When Sr2NiMoO6 in I4/m is calculated with r2SCAN+U, with HSE06's ε∞, the highest vibration at Γ, with the longitudinal shift is 819 cm⁻¹ and the largest principal refractive index is 2.18.
We ran r2SCAN+U, with HSE06's ε∞ on orthorhombic ferric molybdate and found that its highest vibration at Γ, with the longitudinal shift is 1004 cm⁻¹ and its largest principal refractive index is 1.92.